Calculated properties

r²SCAN predicts that SrCaSb₂O₂Se₃ [Cm] has an average distance from Ca to its 3 nearest neighbors of 2.348 Å and an average distance from Sr to its 3 nearest neighbors of 2.502 Å. r²SCAN predicts that Ca₂Sb₂O₂Se₃ [C2/m] has an average distance from Ca to its 3 nearest neighbors of 2.354 Å.